HSE06 gives Cd$_3$Pt$_4$Hg [I4/mmm, No. 139] a compression modulus of 155 GPa.